At the RPBE//rev-vdW-DF2 level, the reaction Mo(C6H6)* + O* → Mo* + cyclo[CH(O)CHCHCHCHCH]* on Mo(321) (remark: the barrier may be far too high, as the path may not begin at the reactant's lowest pose; only an estimate, as no saddle converged) shows an E$_{act}$ vs. separately adsorbed reactants of 2.52 eV.

According to rev-vdW-DF2, the reaction Si3H8* + Cl* → SiH3SiH2SiH2* + HCl* on Si-terminated C54-TiSi2(111) precovered with 10.3 Cl per nm² (surface cell area 1.36 nm²) (remark: this method missed its lab check on clean surfaces' barriers; the surface itself rearranges; the layer rearranges into a lower form than its reference; an adsorbed state may be short-lived; it may split as it lands; the layer has a lower arrangement that the search missed; the barrier may be too high, as the path starts above the reactants' lowest state; may include a further rebuilding of the surface) has an E$_{act}$ vs. separately adsorbed reactants of 3.00 eV.